Computed values

tetragonal BaNi2As2, cell and coordinates from the r²SCAN meta-GGA
functional: r2SCAN + Boltzmann transport with a constant mean free path
remark: this method missed its lab check; the bands' parts of the mean Hall coefficient nearly cancel, so unequal scattering could change even its sign; so anisotropic that a polycrystal's value can lie far from the mean
apparent Hall density at T = 295 K based on the magnitude of the average R_H: 14.6 ×10²² cm⁻³
Hall mobility per nanometre of carrier mean free path (T = 295 K): 0.366 cm²/(V s)

B82-Zr2Al, cell and coordinates from the r²SCAN meta-GGA
functional: r2SCAN + Boltzmann transport with a constant mean free path
remark: this method missed its lab check
apparent Hall density at T = 295 K based on the magnitude of the average R_H: 5.44 ×10²² cm⁻³
Hall mobility per nanometre of carrier mean free path (T = 295 K): 0.906 cm²/(V s)

LiZrSe2 (space group P-3m1), r2SCAN structure
functional: LAK + Boltzmann transport with a constant mean free path
remark: the same calculation in r2SCAN missed its lab check; the lattice has imaginary phonons at 295 K in one or more functionals; so anisotropic that a polycrystal's value can lie far from the mean
apparent Hall density at T = 295 K based on the magnitude of the average R_H: 2.26 ×10²² cm⁻³
Hall mobility per nanometre of carrier mean free path (T = 295 K): 1.55 cm²/(V s)

Hf9Ni11 (space group I4/m), r2SCAN structure
functional: r2SCAN with spin–orbit coupling + Boltzmann transport with a constant mean free path
remark: the same calculation in r2SCAN missed its lab check
apparent Hall density at T = 295 K based on the magnitude of the average R_H: 1.40 ×10²² cm⁻³
Hall mobility per nanometre of carrier mean free path (T = 295 K): 1.67 cm²/(V s)

Zr2Ni2Sn (space group P4/mbm, #127), cell and coordinates from the r²SCAN meta-GGA
functional: HSE06 + Boltzmann transport with a constant mean free path
remark: the same calculation in r2SCAN missed its lab check; the mean Hall coefficient's sign depends on the scattering that is assumed; so anisotropic that a polycrystal's value can lie far from the mean
apparent Hall density at T = 295 K based on the magnitude of the average R_H: 1.61 ×10²² cm⁻³

ZrIr3B4 (space group P6_3/m, #176), cell and coordinates from the r²SCAN meta-GGA
functional: LAK + Boltzmann transport with a constant mean free path
remark: the same calculation in r2SCAN missed its lab check; so anisotropic that a polycrystal's value can lie far from the mean
apparent Hall density at T = 295 K based on the magnitude of the average R_H: 2.85 ×10²² cm⁻³
Hall mobility per nanometre of carrier mean free path (T = 295 K): 1.14 cm²/(V s)

shandite Ni3Sn2S2, cell and coordinates from the r²SCAN meta-GGA
functional: r2SCAN with spin–orbit coupling + Boltzmann transport with a constant mean free path
remark: the same calculation in r2SCAN missed its lab check
apparent Hall density at T = 295 K based on the magnitude of the average R_H: 3.19 ×10²² cm⁻³
Hall mobility per nanometre of carrier mean free path (T = 295 K): 0.987 cm²/(V s)

Mg2Pb (space group Pnma, #62), at the r2SCAN equilibrium geometry, lattice constants ordered b < a < c
functional: r2SCAN with spin–orbit coupling + Boltzmann transport with a constant mean free path
remark: the same calculation in r2SCAN missed its lab check
apparent Hall density at T = 295 K based on the magnitude of the average R_H: 0.837 ×10²² cm⁻³
Hall mobility per nanometre of carrier mean free path (T = 295 K): 2.41 cm²/(V s)

Sc5Si3 (space group P63/mcm), r2SCAN structure
functional: r2SCAN + Boltzmann transport with a constant mean free path
remark: this method missed its lab check
apparent Hall density at T = 295 K based on the magnitude of the average R_H: 1.00 ×10²² cm⁻³
Hall mobility per nanometre of carrier mean free path (T = 295 K): 1.97 cm²/(V s)

CaAu2 (space group Imma, #74), relaxed using the r2SCAN functional, a the shortest axis and c the longest
functional: r2SCAN + Boltzmann transport with a constant mean free path
remark: this method missed its lab check
apparent Hall density at T = 295 K based on the magnitude of the average R_H: 1.63 ×10²² cm⁻³
Hall mobility per nanometre of carrier mean free path (T = 295 K): 2.43 cm²/(V s)

LaNi2Ge2 (space group I4/mmm, #139), cell and coordinates from the r²SCAN meta-GGA
functional: r2SCAN + Boltzmann transport with a constant mean free path
remark: this method missed its lab check
apparent Hall density at T = 295 K based on the magnitude of the average R_H: 4.43 ×10²² cm⁻³
Hall mobility per nanometre of carrier mean free path (T = 295 K): 1.25 cm²/(V s)

TaNiP2 (space group Pnma, #62), at the r2SCAN equilibrium geometry, lattice constants ordered b < a < c
functional: r2SCAN + Boltzmann transport with a constant mean free path
remark: this method missed its lab check
apparent Hall density at T = 295 K based on the magnitude of the average R_H: 1.02 ×10²² cm⁻³
Hall mobility per nanometre of carrier mean free path (T = 295 K): 2.38 cm²/(V s)

antiperovskite Sc3InN (space group Pm-3m, #221), cell and coordinates from the r²SCAN meta-GGA
functional: r2SCAN with spin–orbit coupling + Boltzmann transport with a constant mean free path
remark: the same calculation in r2SCAN missed its lab check
apparent Hall density at T = 295 K based on the magnitude of the average R_H: 1.58 ×10²² cm⁻³
Hall mobility per nanometre of carrier mean free path (T = 295 K): 1.99 cm²/(V s)

Ni3Sn4 (space group C2/m, #12), crystal structure from r²SCAN, cell edges b, c, a in order of increasing length
functional: HSE06 + Boltzmann transport with a constant mean free path
remark: the same calculation in r2SCAN missed its lab check; so anisotropic that a polycrystal's value can lie far from the mean
apparent Hall density at T = 295 K based on the magnitude of the average R_H: 1.90 ×10²² cm⁻³
Hall mobility per nanometre of carrier mean free path (T = 295 K): 2.36 cm²/(V s)

Zr2CuGe4 (space group Cmcm, #63), after r2SCAN structural relaxation, unit cell with c < a < b
functional: LAK + Boltzmann transport with a constant mean free path
remark: the same calculation in r2SCAN missed its lab check; so anisotropic that a polycrystal's value can lie far from the mean
apparent Hall density at T = 295 K based on the magnitude of the average R_H: 0.701 ×10²² cm⁻³
Hall mobility per nanometre of carrier mean free path (T = 295 K): 3.83 cm²/(V s)

Li3Pb (space group Fm-3m), r2SCAN structure
functional: LAK + Boltzmann transport with a constant mean free path
remark: the same calculation in r2SCAN missed its lab check
apparent Hall density at T = 295 K based on the magnitude of the average R_H: 2.56 ×10²² cm⁻³
Hall mobility per nanometre of carrier mean free path (T = 295 K): 1.91 cm²/(V s)

LaNi (space group Cmcm), r2SCAN structure, axes a < c < b
functional: LAK + Boltzmann transport with a constant mean free path
remark: the same calculation in r2SCAN missed its lab check; so anisotropic that a polycrystal's value can lie far from the mean
apparent Hall density at T = 295 K based on the magnitude of the average R_H: 6.66 ×10²² cm⁻³
Hall mobility per nanometre of carrier mean free path (T = 295 K): 0.788 cm²/(V s)

MgHg2 (space group I4/mmm, #139), cell and coordinates from the r²SCAN meta-GGA
functional: HSE06 + Boltzmann transport with a constant mean free path
remark: the same calculation in r2SCAN missed its lab check
apparent Hall density at T = 295 K based on the magnitude of the average R_H: 15.2 ×10²² cm⁻³
Hall mobility per nanometre of carrier mean free path (T = 295 K): 0.321 cm²/(V s)

Na3B20 (space group Cmmm, #65), after r2SCAN structural relaxation, unit cell with c < a < b
functional: HSE06 + Boltzmann transport with a constant mean free path
remark: the same calculation in r2SCAN missed its lab check; so anisotropic that a polycrystal's value can lie far from the mean
apparent Hall density at T = 295 K based on the magnitude of the average R_H: 0.371 ×10²² cm⁻³
Hall mobility per nanometre of carrier mean free path (T = 295 K): 4.33 cm²/(V s)

Rh5Si3 (space group Pbam, #55), after r2SCAN structural relaxation, unit cell with c < a < b
functional: LAK + Boltzmann transport with a constant mean free path
remark: the same calculation in r2SCAN missed its lab check
apparent Hall density at T = 295 K based on the magnitude of the average R_H: 3.55 ×10²² cm⁻³
Hall mobility per nanometre of carrier mean free path (T = 295 K): 0.935 cm²/(V s)

Pt3Ge2 (space group Cmcm), r2SCAN structure, axes a < c < b
functional: PBEsol + Boltzmann transport with a constant mean free path
remark: the same calculation in r2SCAN missed its lab check
apparent Hall density at T = 295 K based on the magnitude of the average R_H: 22.4 ×10²² cm⁻³
Hall mobility per nanometre of carrier mean free path (T = 295 K): 0.213 cm²/(V s)

YNi2B2C (space group I4/mmm, #139), cell and coordinates from the r²SCAN meta-GGA
functional: r2SCAN with spin–orbit coupling + Boltzmann transport with a constant mean free path
remark: the same calculation in r2SCAN missed its lab check
apparent Hall density at T = 295 K based on the magnitude of the average R_H: 2.47 ×10²² cm⁻³
Hall mobility per nanometre of carrier mean free path (T = 295 K): 2.51 cm²/(V s)

Mg4Rh7P6 (space group Im-3m, #229), cell and coordinates from the r²SCAN meta-GGA
functional: PBEsol + Boltzmann transport with a constant mean free path
remark: the same calculation in r2SCAN missed its lab check
apparent Hall density at T = 295 K based on the magnitude of the average R_H: 0.847 ×10²² cm⁻³
Hall mobility per nanometre of carrier mean free path (T = 295 K): 2.56 cm²/(V s)

YNiAl3 (space group Pnma, #62), at the r2SCAN equilibrium geometry, lattice constants ordered b < a < c
functional: LAK + Boltzmann transport with a constant mean free path
remark: the same calculation in r2SCAN missed its lab check; so anisotropic that a polycrystal's value can lie far from the mean
apparent Hall density at T = 295 K based on the magnitude of the average R_H: 2.01 ×10²² cm⁻³
Hall mobility per nanometre of carrier mean free path (T = 295 K): 1.60 cm²/(V s)